formula	symmetry	functional	remark	net spin moment [μB/atom]
monoclinic CuPt₃CrS₅	C2/m	r2SCAN+rVV10	-	0.00
monoclinic NbV₂O₆	P2₁	r2SCAN+U	-	0.33
triclinic Cu₂WO₆	P1̄	r²SCAN	-	0.06
IrN2O7	P1	r2SCAN+rVV10	the magnetic order is undecided	0.07
tetragonal KHf₁₀Ta₂₀Te₁₀	I4/m	r²SCAN	-	0.00
rhombohedral Ni₂MnGeO₆	R3	r2SCAN+U	-	0.10
WCuSi	C2/m	r²SCAN	-	0.00
monoclinic Al₉P	Pm	r²SCAN	-	0.00
triclinic Ag₃RhHfO₅	P1̄	r²SCAN	-	0.00
monoclinic LaCu₃O₂(CO₃)	P2₁/c	r2SCAN+rVV10	-	0.00
tetragonal VMo₂O₆	P4₂/mnm	r2SCAN+U	-	0.56
trigonal SrZnSn₅	P3m1	r²SCAN	-	0.00